Simulation summary

With LAK on r²SCAN geometries, we obtain for Re-substituted InGaZnO$_{4}$ (R3m, 11.1% of the In sublattice, 1.4×10²¹ cm⁻³) (crystal with separate Ga and Zn layers, neutral dopants in a periodic supercell, undoped r2SCAN lattice parameters, without SOC) (remark: not checked against measurements) a mean energy of the minority-spin Re d level in the conduction band above the valence band edge of 3.91 eV, a bottom of the minority-spin Re d level in the conduction band above the valence band edge of 3.74 eV, a top of the minority-spin-channel Re d band inside the conduction band, referenced to the VBM of 4.33 eV, a degree of filling of the minority-spin rhenium d impurity level lying in the conduction band of 0.0 % and a minority-spin Re d conduction-band level weight on Re of 66 %.